Simulation summary

Formula, Symmetry, System, Theory, Remark, Result
B-Ta2O5, -, K dopant on a Ta site (KTa), r²SCAN, this charge state isn't settled, "net atomic charge of K from Bader analysis, defect charge state +4 0.87 e; net atomic charge of K from Bader analysis, defect charge state +1 0.86 e; net atomic charge of K from Bader analysis, defect charge state -1 0.85 e; net atomic charge of K from Bader analysis, defect charge state -4 0.82 e"
h-BN, -, K dopant on a B site (KB), r2SCAN+rVV10, this charge state isn't settled, "net atomic charge of K from Bader analysis, defect charge state +1 0.81 e; net atomic charge of K from Bader analysis, defect charge state 0 0.79 e"
zinc-blende GeSi, -, K dopant on a Si site (KSi), r²SCAN, -, "net atomic charge of K from Bader analysis, defect charge state +1 0.68 e; net atomic charge of K from Bader analysis, defect charge state 0 0.67 e; net atomic charge of K from Bader analysis, defect charge state -1 0.66 e"
polar orthorhombic ZrO2, -, interstitial K atom (K(i)), r²SCAN, -, "net atomic charge of K from Bader analysis, defect charge state +1 0.71 e"
4H-SiC, P63mc, "K on Si's site, on the 2a site with 4 C neighbours at a mean 1.88 Å", r²SCAN, this charge state isn't settled, "net atomic charge of K from Bader analysis, defect charge state +1 0.71 e"
corundum (Al2O3), -, K dopant on an Al site (KAl), r²SCAN, -, "net atomic charge of K from Bader analysis, defect charge state -2 0.74 e"
2H-WSe2, #194, K dopant on a W site (KW), r2SCAN+rVV10, -, "net atomic charge of K from Bader analysis, defect charge state 0 0.63 e"
zinc-blende AlAs, -, K dopant on an Al site (KAl), r²SCAN, -, "net atomic charge of K from Bader analysis, defect charge state +1 0.73 e; net atomic charge of K from Bader analysis, defect charge state 0 0.72 e; net atomic charge of K from Bader analysis, defect charge state -2 0.70 e"